Computed values

When an O atom (bonded to 3 In and 1 Zn; 3.02 Å from the defect) at an O vacancy (charge 0; the missing O was bonded to 3 In and 1 Zn; nearest metals In at 1.8 Å, In at 2.1 Å, Zn at 2.4 Å, In at 2.4 Å and Ga at 2.9 Å) in non-crystalline In–Ga–Zn oxide with [In]:[Ga]:[Zn] = 3:1:1 is calculated with r2SCAN meta-GGA (remark: such values missed their lab check; a learned potential made the glass), the ¹⁷O quadrupolar coupling constant C_Q is 3.20 MHz and the quadrupolar asymmetry is 0.61.
We ran LAK on r2SCAN geometries on an O atom (bonded to 2 Ga and 1 Zn; 2.68 Å from the defect) at an O vacancy holding one H (charge +1; as H on metal; the missing O was bonded to 2 Ga and 2 Zn; nearest metals Ga at 1.8 Å, Ga at 2.1 Å, Zn at 2.4 Å, Zn at 2.4 Å and Zn at 3.5 Å) in amorphous Ga-Zn oxide (Ga:Zn = 1:1) (remark: such values missed their lab check; a learned potential made the glass) and found that its ¹⁷O quadrupolar coupling constant C_Q is 4.68 MHz.